DFT results

- AgZn2GaS4 (silver zinc gallium sulfide) (I-42m, No. 121): PBEsol heat of formation -0.67 eV/atom
- intermetallic BaSrAl4 (F-43m, No. 216), K_Sr, 1/4 substitution: r2SCAN DOS within ~0.4 eV of EF 0.486 states/eV per atom